Calculations on divanadium hydride (space group C222) with r2SCAN yield a r2SCAN electron-phonon resistivity at 300 K in the lowest-resistivity direction of 14.86 μΩ·cm, a r2SCAN electrical resistivity anisotropy ratio (max/min) of 1.35, an electrical resistivity due to phonon scattering at 77 K, calculated with Ziman's formula and the r2SCAN functional of 1.60 μΩ·cm, a phonon-limited (1/ρ)(dρ/dT) at T = 300 K from r2SCAN of 0.398 % per K, an electron transport lifetime τ$_{tr}$ at 300 K (Drude model, r2SCAN) of 10.0 fs and a plasma energy ħω_p (r2SCAN) of 5.24 eV.

Calculations on Sc$_{2}$ZrN$_{2}$ (space group P-3m1) with r2SCAN yield a r2SCAN electron-phonon resistivity at 300 K in the lowest-resistivity direction of 15.82 μΩ·cm, a r2SCAN electrical resistivity anisotropy ratio (max/min) of 5.60, an electron-phonon resistivity at 77 K in the Ziman approximation of 1.51 μΩ·cm, a phonon-limited (1/ρ)(dρ/dT) at T = 300 K from r2SCAN of 0.450 % per K, an electron transport lifetime τ$_{tr}$ at 300 K (Drude model, r2SCAN) of 18.3 fs and a plasma energy ħω_p (r2SCAN) of 3.50 eV.

With r2SCAN, we obtain for GeAsTe$_{3}$ (space group P2$_{1}$/m) a r2SCAN electron-phonon resistivity at 300 K in the lowest-resistivity direction of 68.80 μΩ·cm, a r2SCAN electrical resistivity anisotropy ratio (max/min) of 6.42, an electrical resistivity due to phonon scattering at 77 K, calculated with Ziman's formula and the r2SCAN functional of 31.90 μΩ·cm, a phonon-limited (1/ρ)(dρ/dT) at T = 300 K from r2SCAN of 0.340 % per K, an electron transport lifetime τ$_{tr}$ at 300 K (Drude model, r2SCAN) of 4.9 fs and a plasma energy ħω_p (r2SCAN) of 2.67 eV.

Calculations on LuTi$_{2}$B$_{4}$C (space group R-3m) with r2SCAN yield a r2SCAN electron-phonon resistivity at 300 K in the lowest-resistivity direction of 9.21 μΩ·cm, a r2SCAN electrical resistivity anisotropy ratio (max/min) of 1.24, an electrical resistivity due to phonon scattering at 77 K, calculated with Ziman's formula and the r2SCAN functional of 0.50 μΩ·cm, a phonon-limited (1/ρ)(dρ/dT) at T = 300 K from r2SCAN of 0.529 % per K, a Drude relaxation time at 300 K of 24.7 fs and a plasma energy ħω_p (r2SCAN) of 4.48 eV.

Calculations on scandium monoxide (space group P6$_{3}$/mmc) with r2SCAN yield a r2SCAN electron-phonon resistivity at 300 K in the lowest-resistivity direction of 26.74 μΩ·cm, a r2SCAN electrical resistivity anisotropy ratio (max/min) of 3.27, an electrical resistivity due to phonon scattering at 77 K, calculated with Ziman's formula and the r2SCAN functional of 3.99 μΩ·cm, a phonon-limited (1/ρ)(dρ/dT) at T = 300 K from r2SCAN of 0.423 % per K, an electron transport lifetime τ$_{tr}$ at 300 K (Drude model, r2SCAN) of 12.2 fs and a plasma energy ħω_p (r2SCAN) of 2.84 eV.

Calculations on Ni$_{3}$BeSi$_{4}$ (space group R-3m) with r2SCAN yield a r2SCAN electron-phonon resistivity at 300 K in the lowest-resistivity direction of 7.50 μΩ·cm, a r2SCAN electrical resistivity anisotropy ratio (max/min) of 1.44, an electrical resistivity due to phonon scattering at 77 K, calculated with Ziman's formula and the r2SCAN functional of 0.66 μΩ·cm, a phonon-limited (1/ρ)(dρ/dT) at T = 300 K of 0.425 % per K, an electron transport lifetime τ$_{tr}$ at 300 K (Drude model, r2SCAN) of 25.2 fs and a plasma energy ħω_p (r2SCAN) of 4.83 eV.

Calculations on Ru3OsSi4 (space group R-3m) with r2SCAN yield a r2SCAN electron-phonon resistivity at 300 K in the lowest-resistivity direction of 4.27 μΩ·cm.

With r2SCAN, we obtain for NiCuBe2 (space group Fm-3m) a r2SCAN electron-phonon resistivity at 300 K in the lowest-resistivity direction of 5.26 μΩ·cm, a r2SCAN electrical resistivity anisotropy ratio (max/min) of 1.00, an electrical resistivity due to phonon scattering at 77 K, calculated with Ziman's formula and the r2SCAN functional of 0.59 μΩ·cm, a phonon-limited (1/ρ)(dρ/dT) at T = 300 K from r2SCAN of 0.412 % per K, an electron transport lifetime τ$_{tr}$ at 300 K (Drude model, r2SCAN) of 12.7 fs and a plasma energy ħω_p (r2SCAN) of 8.56 eV.

With r2SCAN, we obtain for Pd3Au2Cd (space group P4/nmm) a r2SCAN electron-phonon resistivity at 300 K in the lowest-resistivity direction of 5.00 μΩ·cm.

Calculations on TbPd2PtB (space group P4mm) with r2SCAN yield a r2SCAN electron-phonon resistivity at 300 K in the lowest-resistivity direction of 8.96 μΩ·cm.

With r2SCAN, we obtain for Sc$_{3}$Hf$_{3}$Os$_{4}$Ir$_{2}$ (space group Pmm2) a r2SCAN electron-phonon resistivity at 300 K in the lowest-resistivity direction of 2.64 μΩ·cm.

Calculations on Ni$_{7}$Be$_{4}$Zn$_{2}$Si (space group P4/mmm) with r2SCAN yield a r2SCAN electron-phonon resistivity at 300 K in the lowest-resistivity direction of 7.75 μΩ·cm, a r2SCAN electrical resistivity anisotropy ratio (max/min) of 1.25, an electron-phonon resistivity at 77 K in the Ziman approximation of 0.94 μΩ·cm, a phonon-limited (1/ρ)(dρ/dT) at T = 300 K from r2SCAN of 0.402 % per K, an electron transport lifetime τ$_{tr}$ at 300 K (Drude model, r2SCAN) of 22.7 fs and a plasma energy ħω_p (r2SCAN) of 5.10 eV.

With r2SCAN, we obtain for ScHfN2 (space group R-3m) a r2SCAN electron-phonon resistivity at 300 K in the lowest-resistivity direction of 11.01 μΩ·cm, a r2SCAN electrical resistivity anisotropy ratio (max/min) of 1.00, an electrical resistivity due to phonon scattering at 77 K, calculated with Ziman's formula and the r2SCAN functional of 0.75 μΩ·cm, a phonon-limited (1/ρ)(dρ/dT) at T = 300 K from r2SCAN of 0.476 % per K, an electron transport lifetime τ$_{tr}$ at 300 K (Drude model, r2SCAN) of 9.7 fs and a plasma energy ħω_p (r2SCAN) of 6.78 eV.

With r2SCAN, we obtain for LuNiZnSi$_{2}$ (space group I-4m2) a r2SCAN electron-phonon resistivity at 300 K in the lowest-resistivity direction of 10.06 μΩ·cm, a r2SCAN electrical resistivity anisotropy ratio (max/min) of 1.21, an electrical resistivity due to phonon scattering at 77 K, calculated with Ziman's formula and the r2SCAN functional of 1.53 μΩ·cm, a phonon-limited (1/ρ)(dρ/dT) at T = 300 K from r2SCAN of 0.381 % per K, an electron transport lifetime τ$_{tr}$ at 300 K (Drude model, r2SCAN) of 23.3 fs and a plasma energy ħω_p (r2SCAN) of 4.44 eV.

Calculations on ScZr$_{3}$C$_{4}$ (space group Pm-3m) with r2SCAN yield a r2SCAN electron-phonon resistivity at 300 K in the lowest-resistivity direction of 8.52 μΩ·cm, a r2SCAN electrical resistivity anisotropy ratio (max/min) of 1.00, an electrical resistivity due to phonon scattering at 77 K, calculated with Ziman's formula and the r2SCAN functional of 0.37 μΩ·cm, a phonon-limited (1/ρ)(dρ/dT) at T = 300 K of 0.511 % per K, an electron transport lifetime τ$_{tr}$ at 300 K (Drude model, r2SCAN) of 22.7 fs and a plasma energy ħω_p (r2SCAN) of 5.03 eV.

With r2SCAN, we obtain for ScTiNi$_{2}$ (space group P4/mmm) a r2SCAN electron-phonon resistivity at 300 K in the lowest-resistivity direction of 30.09 μΩ·cm, a r2SCAN electrical resistivity anisotropy ratio (max/min) of 2.16, an electrical resistivity due to phonon scattering at 77 K, calculated with Ziman's formula and the r2SCAN functional of 6.94 μΩ·cm, a phonon-limited (1/ρ)(dρ/dT) at T = 300 K from r2SCAN of 0.352 % per K, an electron transport lifetime τ$_{tr}$ at 300 K (Drude model, r2SCAN) of 5.2 fs and a plasma energy ħω_p (r2SCAN) of 5.07 eV.